## wurtzite Al<sub>0.67</sub>Sc<sub>0.33</sub>N with titanium substituted on 6.25% of cation sites and a compensating cation-vacancy concentration of 2.08% of cation sites, zero pressure, one Al<sub>28</sub>Sc<sub>16</sub>Ti<sub>3</sub>N<sub>48</sub> SQS
DFT-HSE06 results
remark: not checked against measurements
lattice constant a: 3.317 angstrom
unit-cell dimension along the c axis: 4.830 angstrom

## N on O's site in amorphous InGaZnO4 of low density (5.24 g/cm³), at an O site originally bonded to Ga at 1.82 Å, In at 2.15 Å, In at 2.19 Å, Fermi level at the conduction band minimum, against ½N2 and ½O2
HSE06 (relaxed in HSE06) results
remark: a learned potential made the glass; not checked against measurements, and a related check on crystals missed; one site in one model
defect formation energy E^f[X^q] for q = +1: 6.24 eV
defect formation energy E^f[X^q] for q = 0: 4.80 eV
defect formation energy E^f[X^q] for q = -1: 4.33 eV

## polar o-phase (Pca21) HfO<sub>2</sub> (100) film with 6 layers of metal ions and vacuum on both sides, c as the polar axis, biaxial strain of +3%, no adsorbates
r2SCAN on r2SCAN+rVV10 geometries results
remark: not checked against measurements
E<sub>rel</sub> of the parent bulk at equal strain (ref. unstrained bulk m-phase, P21/c): 134.6 meV per cation

## acetylacetone (enol) adsorbed on amorphous Si3N4 with 4.3 NH2 and 4.3 NH per nm², molecular adsorption, coverage 0.86 nm⁻²
HSE06-D3//r2SCAN+rVV10 results
remark: not checked against measurements; one small patch, and a learned potential made the glass; the surface is metastable, as it has a lower form
energy of adsorption, negative when adsorption is favorable: -0.75 eV

## Ir (111), bare, reaction MoCl5 → MoCl4* + Cl*, 1.02 nm² periodic slab model
rev-vdW-DF2//r2SCAN+rVV10 results
remark: r2SCAN+rVV10 missed its lab check on barriers
activation barrier from the adsorbed state: 0.18 eV
apparent barrier (transition state vs. separated reactants): -3.30 eV

## the gas-phase dissociative ionization e⁻ + BMeI2 → BMeI + I⁺ + 2 e⁻
CCSD(T)//ωB97X-D3(BJ) results
remark: not checked against measurements
thermodynamic threshold energy at 0 K: 13.70 eV

## polar orthorhombic (Pca21) Hf<sub>0.25</sub>Zr<sub>0.75</sub>O<sub>2</sub>, zero external stress, one Zr<sub>24</sub>Hf<sub>8</sub>O<sub>64</sub> SQS supercell, one domain, index 1 for the long axis and 3 for the polar axis, pointing along P relative to fluorite
DFT (LDA) results
remark: not checked against measurements
piezoelectric stress constant e33: -1.69 C/m2
piezoelectric stress constant e31: -1.22 C/m2
piezoelectric stress constant e32: -1.62 C/m2
piezoelectric stress constant e15: -0.18 C/m2
piezoelectric stress constant e24: 0.76 C/m2

## Cu (100), bare, HfCl4 adsorbed on a full inhibitor layer of aniline (bound by aniline → C6H6N* + ½ H2; 3.9 per nm²), supercell area 1.01 nm², p<sub>gas</sub> = 10 Pa
transition-state theory on rev-vdW-DF2//r2SCAN+rVV10 results
remark: not checked against measurements; with estimated vibrations
log10(θ) at adsorption-desorption equilibrium for the intact molecule, 250 °C, reactions ignored: -8.4